Q: What does N12 give for magnesium silver manganese oxide (MgAg2MnO4) (space group P2/m)?
A: The calculated band gap is 0.30 eV.